In5P4Sb (#44), -2.4% isotropic strain within the (100) plane by r²SCAN+D3(BJ)-ATM+SOC → energy relative to the unstrained cell 12.45 meV/atom, mean in-plane stress, positive in tension -3.094 GPa